DFT (PBEsol) predicts that PbGe2Si2 in Imm2 (on the lattice of SnGe2Si2) has a N(E) within ~0.2 eV of E_F of 0.080 states/eV per atom.
DFT (PBEsol) predicts that trigonal RbLiZnF6 in #149 (+0.75% axial strain in the [0001] direction) has a lowest q = 0 optical phonon frequency ν_opt (minus sign if imaginary) of 62.74 cm-1.